Calculated properties

compound	space group	system	functional	remark	result	measured
cubic cobalt antimony sulfide (CoSbS)	P2_13, cubic	(001) surface, 11.7 Å thick	revPBE	doubtful: it includes the strain energy of another functional's geometry	E_surf 0.93 J m-2	-
trigonal Al3As2Sb	P3m1, trigonal	neutral aluminum on the antimony site, 24 atoms per supercell, pure elements as reference	PBE+D3(BJ)	doubtful	ΔE_f 1.93 eV	-
Zn2SeTe	P3m1	P substituting for Te, 1 in 9	PBEsol	-	lattice parameter along the a axis 4.081 Å; c 6.779 Å; mean distance between the dopant and its 4 nearest neighbours 2.297 Å; relative change in volume per atom -2.290 %	-
tetragonal ordered Rb0.5K1.5SeBr6	P-4m2, tetragonal	-	PBE	-	electron effective mass m* 0.40 m_0	-
monoclinic Ag2CuSn	P2_1/m, monoclinic	(010) surface, 9.1 Å thick	PBEsol	-	E_surf 0.81 J m-2	-
tetragonal Fe2CoMn	P4/mmm, tetragonal	(110) surface, 3.9 Å thick	r2SCAN	-	density of electronic states g(E) within roughly 0.2 eV on either side of the Fermi level 0.911 states/eV per atom; spin polarisation of the electronic states near the Fermi level -63.11 %; largest local magnetic moment (spin contribution) 3.595 μB	-
tetragonal ordered Sn0.5Si0.5C	P-4m2, tetragonal	-	MACE-MPA-0+D3(BJ) (machine-learned potential)	-	G_VRH 86.62 GPa; VRH-averaged elastic modulus E 219.2 GPa; mixing energy relative to SiC and SnC in the F-43m structure 65.89 meV/atom; Hill-averaged Poisson ratio 0.265; polycrystalline longitudinal elastic wave velocity v_l 7.042 km s⁻¹; transverse sound velocity v_t of the polycrystalline aggregate 3.982 km s⁻¹	-
orthorhombic TaWCN	Pmm2, orthorhombic	neutral nitrogen on the carbon site, 32-atom host supercell	PBEsol	-	mean outward displacement of first-shell atoms from the defect site 0.004 Å; maximum change in position of a host atom 0.011 Å	-
hexagonal cadmium telluride	-	(11-20) surface, 9.2 Å thick	r2SCAN	-	E_surf 0.23 J m-2	-
low cristobalite (silicon dioxide)	-	(001) surface, 5.2 Å thick	HSEsol	-	VBM depth below vacuum 8.96 eV	SiO2 (amorphous): ionisation energy = 9.4 eV
ordered BiSbSe0.75S0.25Te2	-	ultrathin sheet	PBE	doubtful: it includes the strain energy of another functional's geometry	enthalpy of mixing from the two-dimensional end members BiSbSeTe2 and BiSbSTe2 of the same structure type -0.263 meV/atom	-
cubic ordered Sn0.5Ge0.5	F-43m, cubic	substitutional indium impurity at the tin site, 25% In doping	MS2	-	density of electronic states g(E) within roughly 0.4 eV on either side of the Fermi level 0.308 states/eV per atom	-
monoclinic ordered TiGe0.5Si1.5	C2, monoclinic	neutral missing silicon atom (next to 2 Ge, 3 Si and 5 Ti), 36 atoms per supercell, pure elements as reference	PET-OMAD-S (machine-learned potential)	-	ΔE_f 2.21 eV	-
NbSiC2	-	(11-20) film, about 8 Å thick, with Ta for the outermost Nb	PBEsol	-	vacuum work function 4.18 eV	-
monoclinic ordered Hf0.5Zr0.5S2	C2/m, monoclinic	ultrathin sheet, 2-layer slab	r2SCAN+rVV10	-	E_vac − E_CBM 5.26 eV	-
monoclinic IrPt3Ge2Si2	Pm, monoclinic	substitutional arsenic impurity at the germanium site (next to 2 Ge, 1 Ir and 5 Pt), 12.5% As doping	revPBE	-	density of electronic states g(E) within roughly 0.4 eV on either side of the Fermi level 0.284 states/eV per atom	-
LaAl2Pb2	P-3m1	neutral Al-on-Pb antisite, 30-atom cell	PBE	-	density of electronic states g(E) within roughly 0.4 eV on either side of the Fermi level 0.484 states/eV per atom	-
Ga2PAs	R3m	neutral As interstitial, 32-atom cell, from the pure elements	MACE-MPA-0 (machine-learned potential)	-	ΔE_f 3.10 eV	-
orthorhombic Au2PbP2	Cmcm, orthorhombic	(110) surface, 12.7 Å thick	PET-OMat-S (machine-learned potential)	-	E_surf 0.28 J m-2	-
SnSiTe	P4/nmm	sheet, 2 layers	rVV10	-	density of electronic states g(E) within roughly 0.2 eV on either side of the Fermi level 0.479 states/eV per atom	-
orthorhombic RuPt4	Immm, orthorhombic	(001) surface, 6.9 Å thick	PBE	-	calculated band-gap energy 0.00 eV	-
CuPt-ordered In0.5Ga0.5Sb	R3m, rhombohedral	(11-20) surface, 8.9 Å thick	LDA	-	E_surf 0.54 J m-2	-
tetragonal hafnium dihydride	-	(100) surface, 3.5 Å thick	r2SCAN	-	density of electronic states g(E) within roughly 0.2 eV on either side of the Fermi level 0.461 states/eV per atom	-
rhombohedral ordered Ge0.5Si2.5N4	R-3m, rhombohedral	neutral missing nitrogen atom (next to 4 Si), 28-atom host supercell	PBEsol+D3(BJ)	doubtful	total magnetization of the cell 0.422 μB; largest local magnetic moment (spin contribution) 0.075 μB	-